{"compound": "tetragonal BC4N4Tl", "space_group": "I4_1/a", "method": "HSE", "calculated band gap E_g [eV]": 6.20}
{"compound": "trigonal Be2O8P2Sr", "space_group": "P-3", "method": "HSE", "calculated band gap E_g [eV]": 7.78}
{"compound": "CsRbPa2Se6", "space_group": "P21/m", "method": "r²SCAN", "calculated band gap E_g [eV]": 1.54}
{"compound": "tetragonal KO10Sr2Ta3", "space_group": "P4/mmm", "method": "HSE", "calculated band gap E_g [eV]": 3.61}